Simulation summary

At the rev-vdW-DF2//r2SCAN+rVV10 level, the reaction [CH3O3S]* + Ru(EtCp)2 → EtCp* + [CH3O3S]Ru(EtCp) (Ru(EtCp)2 = bis(ethylcyclopentadienyl)ruthenium) at a full inhibitor layer of methanesulfonic acid (bound by MeSO3H + NH2* → CH3SO3* + NH3; 3.4 per nm²) on a-Si₃N₄ with an areal density of 4.3 per nm² for NH₂ and 4.3 per nm² for NH (1.16 nm² supercell) (remark: not checked against measurements; from a constrained structure, not a true saddle; its edge-sharing tetrahedra may be unusually reactive; one patch of a glass that a learned potential made; the slab has a lower form) shows a transition-state energy (relative to the separated reactants) of 5.26 eV and an activation barrier (from the adsorbed state) of 5.94 eV.
At the r2SCAN+rVV10 level, a C atom (in C11H20O2; bonded to 3 H and C; one of 6 alike) of reacted 2,2,6,6-tetramethyl-3,5-heptanedione (enol) (turned into C12H23O2 (with CH3 from the slab, on Si)) on CH₃-terminated amorphous SiO₂ (4.1 Si-CH₃ nm⁻²) (adsorbed at an areal density of 0.34/nm²) (remark: one small patch, and a learned potential made the glass; other products may be lower) shows a bond length C-H of 1.09 Å, a bond length C-C of 1.54 Å and a height above the adsorbate-free surface's top heavy atom of 0.7 Å.